crystal	case	functional	remark	length of the shortest molybdenum–molybdenum bond [Å]	Mo-Mo bond length (max) [Å]	surface–adsorbate Mo–N bond length [Å]
pristine Mo(110)	surface Mo atom (bonded to 10 Mo, and to N of the adsorbate; 0.1 Å above the adsorbate-free surface's top heavy atom; one of 4 alike) beside reacted Mo(NtBu)2(NMe2)2 (split into C10H24MoN3 (on Mo) and C2H6N (on Mo)), areal coverage of 0.65 per square nanometer	r2SCAN+rVV10	other products may be lower	2.68	3.21	2.24